DFT results

* elimination of one N(CH3)2 ligand from surface-bound Al(N(CH3)2)2(ethylcyclopentadienyl), leaving Al(N(CH3)2)(ethylcyclopentadienyl)* and N(CH3)2* on the Al-terminated (100) face of NiAl: r2SCAN+rVV10//rev-vdW-DF2 (remark: the same calculation in rev-vdW-DF2 missed its lab check; an adsorbate's ring lies on the surface, and has nearly left its metal) activation energy from the adsorbed reactant 0.88 eV